First-principles data

At the r2SCAN meta-GGA level, Ga2O3 (R-3c) (corundum prototype, shear system (0001)[2-1-10], all other strains free to relax) shows a strain perpendicular to the slip plane at a shear strain of 1.4% of 0.0 %, a strain perpendicular to the slip plane at a shear strain of 3.5% of 0.1 %, a strain perpendicular to the slip plane at a shear strain of 7% of 0.3 %, a strain perpendicular to the slip plane at a shear strain of 10.5% of 0.6 %, a strain perpendicular to the slip plane at a shear strain of 12.2% of 0.9 % and a strain perpendicular to the slip plane at a shear strain of 14% of 1.2 %.
According to r2SCAN meta-GGA, near-interfacial nitrogen vacancy in the Si2N2O/Si(001) system (2.4 Å from interface 1 in a-Si2N2O, coordinated by 3 Si) (remark: one site in one model; the defect moves or rebonds away from this site; the same calculation in HSE06 missed its lab check) has an effective correlation energy U for defect charge q = 0 of -0.74 eV.
According to r2SCAN molecular dynamics, the recoil ejection of Br from the surface of initially bare Si(100), with buckled dimers (p(2×2)), then modified (added Br: 5.1 per nm²) (kick along the outward normal to the Br atom, which has 1 Br-Si bond to the surface and is outermost, 1.18 nm² cell at 0 K, one trajectory after a recoil of 4.966 eV) has a Br restoring force (t = 16.03 fs) of 2.33 eV/Å, a Br restoring force (t = 34.46 fs) of 2.22 eV/Å, a Br restoring force (t = 52.82 fs) of 1.94 eV/Å, a Br restoring force (t = 80.64 fs) of 1.06 eV/Å, a Br restoring force (t = 112.44 fs) of 0.46 eV/Å and a Br restoring force (t = 152.18 fs) of 0.22 eV/Å.
According to HISS, Si_Al in sapphire (Al2O3) (spin-polarized, total moment 0 μB at charge state -1 and 1 μB at charge state -2) (remark: it has rearranged away from the named sites; such values missed their lab check) has an E_abs for electron photoemission to the conduction band from q = -2 (vertical) of 3.49 eV and a vertical PL energy, valence band hole captured by the defect at q = -2 of 5.96 eV.
According to ωB97M-V//ωB97X-D3(BJ), the protonolysis reaction Nb(CH3)3Cl2(g) + CH3OH(g) → Nb(CH3O)(CH3)3Cl(g) + HCl(g) (remark: this method missed its lab check on activation energies) has a ΔH‡ (298 K, singlet path, vs. separated reactants) of 16.5 kJ mol⁻¹.
According to DFT (PBEsol), diffusion of the interstitial N in bulk tetragonal MoSi2 (remark: the same calculation in r2SCAN missed its lab check) has a migration energy barrier of 0.94 eV.
According to CCSD(T)//ωB97X-D3(BJ), the gas-phase dissociative electron attachment e⁻ + HfCpBr2 → HfCpBr⁻ + Br (remark: not checked against measurements) has a thermochemical onset at 0 K of 3.72 eV.
According to HSE06 hybrid DFT, In on Hf's site next to interstitial Li in monoclinic HfO2 (P21/c) (charge +1, spin 1/2, about C1 symmetry, nucleus: Hf with 7 O at 2.07 to 2.19 Å, 2.16 Å from the atom with the most spin) (remark: the isotropic part lacks core polarization) has a ¹⁷⁷Hf principal hyperfine coupling constant (smallest in magnitude) of -19.1 MHz, a ¹⁷⁷Hf principal hyperfine coupling constant (middle by magnitude) of -20.7 MHz and a ¹⁷⁷Hf principal hyperfine coupling constant (largest in magnitude) of -22.2 MHz.
According to B3LYP-D4/C-PCM, the first intermediate in the aqueous cleavage of the Si-O bond of Si(OH)3-OH by water (6 further explicit waters, in pure water, associative path; at this point: adduct) has a Si–O distance to the leaving group of 1.759 Å.
At the HSE06-D3(BJ)//r2SCAN+rVV10 level, the etch step (*N)Si(OH)3 + H2O(g) + H2O(g) → *NH + H2O(g) + Si(OH)4(g) (H2O breaking the last Si-N back bond, with a second H2O as the proton's relay; once the site has reacted with 2 H2O) on a-Si3N4 surface at coverages of 4.3 nm⁻² for NH2 and 4.3 nm⁻² for NH (at the silicon atom originally bound to oxygen at 1.62, 1.64 and 1.64 Å and to nitrogen at 1.75 Å, with the 1.75 Å bond being cleaved, 1.16 nm² slab model) (remark: r2SCAN+rVV10 missed its lab check on barriers; a higher saddle may lie on the way; a lower path may exist; its edge-sharing tetrahedra may be unusually reactive; one patch of a glass that a learned potential made; one site of one small amorphous model; the surface is metastable, as it has a lower form) shows an activation barrier relative to the adsorbed reactants of 2.39 eV, a transition-state energy relative to the separated reactants of 1.14 eV and a reverse barrier from the adsorbed products of 2.74 eV.
According to r2SCAN ΔSCF on r2SCAN+rVV10 geometries, a Hf atom (in C8H24HfN4; bonded to 4 N, and to Cl of the surface) of reacted Hf(NMe2)4 (turned into C8H24ClHfN4 (with Cl from the slab, on Ge)) on Ge(100)-(2×1), with one Cl on each dimer atom (coverage 0.78 per nm²) (remark: not checked against measurements; other products may be lower; less sure for a transition metal in a compound) has a XPS chemical shift of Hf 4f7/2 with respect to Hf bonded to 4 N in TDMAHf vapor of 0.47 eV, an initial-state contribution to the Hf 4f7/2 core-level shift relative to Hf bonded to 4 N in gaseous Hf(NMe2)4 of 1.69 eV and a final-state relaxation contribution to the Hf 4f7/2 XPS shift relative to Hf bonded to 4 N in the gas-phase Hf(NMe2)4 molecule of -1.22 eV.
According to r2SCAN meta-GGA, an In atom (bonded to 5 O; 3.82 Å from the defect) at interstitial H (charge -1; as H on metal; nearest metals Zn at 1.7 Å, Zn at 1.8 Å, Zn at 1.9 Å, Zn at 2.4 Å and Ga at 3.1 Å) in amorphous In-Ga-Zn oxide (In:Ga:Zn = 1:3:6) (remark: not checked against measurements; a learned potential made the glass; usually not the lowest form at this charge; includes a lasting rearrangement of the glass; without the cell's charged background, about 0.2 eV higher per unit of positive charge; with the core hole its sign may differ) has an In 1s BE shift (initial state only) vs. mean In BE of the defect-free film of 0.12 eV and an initial-state In 1s core-level shift (CLS) from the same atom's binding energy in the pristine structure of -0.14 eV.
According to HISS, substitutional F at the O site in a-InGaZnO with In:Ga:Zn = 1:1:2 (O site with Zn–O = 1.97 Å and In–O = 2.12, 2.17, 2.30 Å before defect formation) (remark: a learned potential made the glass; not checked against measurements; one site in one model) has a Fermi level, counted upwards from the conduction band minimum, at which the ion takes two electrons and parts into a neutral O vacancy and a distant ion (charge +1) of -0.05 eV.
At the r2SCAN+rVV10 level, the band of the skeletal bend at N bonded to two C and Hf (mixed with the skeletal bend at Hf bonded to three N and Si; 3 modes per cell) at the reacting site after the step Si-H* + Hf(NEtMe)4 → Si-Hf(NEtMe)3* + HNEtMe on Si0.5Ge0.5(100)-(2×1), with one H on each dimer atom (1.2 nm² cell) (remark: one random arrangement of the alloy; the product may have lower forms) shows an assigned motion's contribution to the vibrational band of 41 %.
At the rev-vdW-DF2 level, CF3CHO on Ir(111) with 2.9 preadsorbed I atoms per nm² (lateral cell area: 1.03 nm²) shows a shortest O–Ir bond length between adsorbate and surface of 2.02 Å, a shortest C–Ir bond length between adsorbate and surface of 2.13 Å, an adsorbate O–C bond length of 1.39 Å, an adsorbate C–H bond length of 1.11 Å, a C–C bond length in the adsorbate of 1.53 Å and an adsorbate C–F bond length of 1.36 Å.
According to r2SCAN+rVV10, a Cl atom (in Cl3Nb; bonded to Nb; accepting an H bond from O; Cl-Nb 2.34 Å; one of 2 alike) of the adsorbed product of the step O-H* + O-NbCl4* → (O)2NbCl3* + HCl (earlier: NbCl5 binds at O-H and loses Cl as HCl) on amorphous SiO2 with 4.1 OH per nm² (coverage 0.69 per nm²) (remark: one small patch, and a learned potential made the glass; the surface is metastable, as it has a lower form; the product may have lower forms) has a hydrogen-bond distance to the H of the donor O–H group of 2.45 Å and a perpendicular height above the outermost heavy atom of the adsorbate-free substrate of 1.7 Å.